Simulation summary

tetragonal Cu4 Ni1 Pt5 in P4/mmm, No. 123, (1 1 0) slab, 7.7 Å film; PBEsol; surface energy per unit area: 2.2 J/m^2
tetragonal Ag7 Al1 in I4/mmm, No. 139, (1 0 0) slab, 4.0 Å film; PBEsol; surface energy per unit area: 1.2 J/m^2
orthorhombic Ge3 Y1 in Cmcm, No. 63, (1 1 0) slab, 3.9 Å film; HISS (remark: doubtful: it includes the strain energy of another functional's geometry); surface energy per unit area: 1.0 J/m^2
orthorhombic O4 Ti1 V1 in Imm2, No. 44, (0 1 0) slab, 9.4 Å film; SOGGA (remark: doubtful: it includes the strain energy of another functional's geometry); surface energy per unit area: 0.7 J/m^2
tetragonal Al2 Ga3 N2 P3 in I-4m2, No. 119, (1 0 0) slab, 7.2 Å film; PBEsol (remark: doubtful: the cells may differ in a second way, such as a distortion that only some of them made, so their differences needn't come from the stated change); surface energy per unit area: 0.9 J/m^2
hexagonal Mo1 N2 in P-6m2, No. 187, (11-20) slab, 8.7 Å film; r2SCAN; surface energy per unit area: 3.3 J/m^2
monoclinic Ag3 Au1 Ba3 in C2/m, No. 12, (0 0 1) slab, 15.9 Å film; PBEsol; surface energy per unit area: 0.5 J/m^2
Sr2SnS3 in C2/c, (001) surface, 15.9 Å film; SG4 (remark: doubtful: it includes the strain energy of another functional's geometry); surface energy per unit area: 0.4 J/m^2
monoclinic Br1 Te2 Th1 Tl1 in P2<sub>1</sub>/m, No. 11, (0 1 0) slab, 8.9 Å film; r2SCAN; surface energy per unit area: 0.4 J/m^2
CoPdNi3 in R3m, (11-20) surface, 3.8 Å film; r2SCAN; surface energy per unit area: 2.1 J/m^2
MoNi5 in P-62m, (10-10) surface, 15.1 Å film; r2SCAN+rVV10; surface energy per unit area: 3.0 J/m^2
hexagonal Ge1 Mn3 Sc2 in P6<sub>3</sub>/mmc, No. 194, (10-10) slab, 4.2 Å film; PBEsol; surface energy per unit area: 2.1 J/m^2
tetragonal B2 Co1 Fe1 La1 in I-4m2, No. 119, (1 0 0) slab, 5.4 Å film; PBEsol (remark: doubtful: this method may have relaxed the cell to another structure than the given one); surface energy per unit area: 2.6 J/m^2
orthorhombic Nb1 Si6 Ti2 in C222, No. 21, (0 0 1) slab, 19.7 Å film; r2SCAN+D3(BJ); surface energy per unit area: 2.5 J/m^2
rhombohedral Ir1 Pt1 in R-3m, No. 166, (10-11) slab, 9.5 Å film; PBEsol; surface energy per unit area: 2.4 J/m^2
monoclinic Nb1 O5 V1 in P2<sub>1</sub>/m, No. 11, (0 1 0) slab, 3.7 Å film; MACE-MPA-0 (machine-learned potential); surface energy per unit area: 0.5 J/m^2
CsKSiH6 in F-43m, (110) surface, 8.6 Å film; r2SCAN; surface energy per unit area: 0.2 J/m^2
orthorhombic Co4 Ni1 in Immm, No. 71, (0 0 1) slab, 18.3 Å film; PBEsol; surface energy per unit area: 3.0 J/m^2
AgSn2Bi in Cmcm, (001) surface, 12.8 Å film; PET-OMat-S (machine-learned potential); surface energy per unit area: 0.4 J/m^2
monoclinic Pd5 Sn1 in C2/m, No. 12, (1 0 0) slab, 8.3 Å film; PBEsol; surface energy per unit area: 1.8 J/m^2
Ta5RhPt4 in P4/mmm, (101) surface, 11.1 Å film; AM05 (remark: doubtful: it includes the strain energy of another functional's geometry); surface energy per unit area: 3.2 J/m^2
trigonal Ge1 In1 O3 in P-31m, No. 162, (10-10) slab, 4.6 Å film; PBEsol; surface energy per unit area: 1.0 J/m^2
orthorhombic Al1 Pd2 in Pnma, No. 62, (1 0 0) slab, 10.8 Å film; WC (remark: doubtful: it includes the strain energy of another functional's geometry); surface energy per unit area: 1.9 J/m^2
SrSnF6 in Fm-3m, (001) surface, 4.4 Å film; LDA (remark: doubtful: it includes the strain energy of another functional's geometry); surface energy per unit area: 0.4 J/m^2